First-principles data

AgSc2S4 (Fd-3m)
functional: r2SCAN meta-GGA
mean atoms-in-molecules (AIM) basin volume for Ag: 21.4 Å³
mean atoms-in-molecules (AIM) basin volume for Sc: 10.1 Å³
mean atoms-in-molecules (AIM) basin volume for S: 27.7 Å³